Simulation summary

Crystal & Symmetry & Case & Theory & Remark & Result \\
\hline
cubic TiN & Fm-3m & cleavage along a (100) plane doped with B at N sites, 1 B per 4 primitive 2D cells (2.79 nm⁻²), neutral cell, 2.12 Å interlayer gap at the cut, mixed Ti/N termination on both sides, B at the relaxed free surface after fracture & r2SCAN & - & net Bader charge of boron -1.64 e; closest B-Ti contact 2.166 Å; z(B) − z(topmost host atom) 0.16 Å \\
ZrSi2 & Cmcm & B trapped at a vacancy of Zr, B next to 3 Si and 1 Zr, host Si displaced off the lattice sites & r2SCAN & - & net Bader charge of boron -1.73 e; volume of the B atom's Bader basin 14.8 Å³ \\
B atom inserted into amorphous Ru50Ti50 & - & atom relaxed after insertion at the largest voids, unweighted mean over sites & r2SCAN & a learned potential made the glass & Bader partial charge of boron at rest, not at the saddle point -1.05 e; atomic volume of B at its relaxed site from Bader analysis 10.9 Å³; magnetic moment of B at its equilibrium site 0 μB; d_NN of B at its relaxed site 2.13 Å \\
B atom inserted into amorphous Ru70Ta30 & - & atom relaxed after insertion at the largest voids, unweighted mean over sites & r2SCAN & a learned potential made the glass & Bader partial charge of boron at rest, not at the saddle point -0.43 e; atomic volume of B at its relaxed site from Bader analysis 8.0 Å³; magnetic moment of B at its equilibrium site 0 μB; d_NN of B at its relaxed site 2.08 Å \\
AlN(10-10) fully covered with Al-OH and N-H groups (one OH per top Al, one H per top N) & - & B atom (bonded to 3 Cl, and to O of the surface) of intact adsorbed BCl3, adsorbed at a surface density of 1.08 × 10¹⁴ per cm² & r2SCAN on r2SCAN+rVV10 geometries & the surface is metastable, as it has a lower form; a bond of the surface opens & Bader effective charge of boron in the ground state 2.14 e; final-state Bader charge of B, including the core-hole charge 1.11 e; increase in the adsorbate's Bader electron population with the core hole (an overestimate of the charge transfer) 0.41 \\
B atom inserted into amorphous ZrB2 & - & atom relaxed after insertion at the largest voids, unweighted mean over sites & r2SCAN & a learned potential made the glass & Bader partial charge of boron at rest, not at the saddle point -0.77 e; atomic volume of B at its relaxed site from Bader analysis 10.0 Å³; magnetic moment of B at its equilibrium site 0 μB; d_NN of B at its relaxed site 1.73 Å \\
cubic NbC & Fm-3m & B(i) migration, B in 2-fold C coordination at the rate-determining saddle point for three-dimensional diffusion & r2SCAN & - & net Bader charge of boron 1.17 e; volume of the B atom's Bader basin 3.7 Å³ \\
rock-salt MgO & - & B–B defect pair (BMg–BMg), charge 0, atom: B with 3 O at 1.49 to 1.62 Å, 1 B at 1.61 Å and 3 Mg at 2.47 to 2.51 Å, part of the defect & r2SCAN & leaves out electrons in basins with no nucleus & ground-state partial charge on boron from Bader analysis 1.73 e \\